An H on metal at an O vacancy holding one H (charge +1) in non-crystalline InGaZnO4 formed by cooling at 3 kelvin per picosecond was studied in HSE06 on r2SCAN geometries (remark: such values missed their lab check, which had only other elements; a learned potential made the glass; some sites include a lasting rearrangement of the glass), where its magnitude of the ²H NQCC C_Q, 21-site average equals 0.059 MHz, its ²H C_Q magnitude (min. of 21 sites) equals 0.029 MHz, its largest ²H NMR quadrupolar coupling magnitude C_Q in a set of 21 sites equals 0.102 MHz, its ²H NQCC (C_Q) magnitude scatter (1σ, N = 21 sites) equals 0.019 MHz, its size of the quadrupole coupling C_Q of ²H (mean over the 5 sites where it's bonded to 1 Ga and 1 Zn) equals 0.074 MHz and its size of the quadrupole coupling C_Q of ²H (mean over the 3 sites where it's bonded to 2 In) equals 0.058 MHz.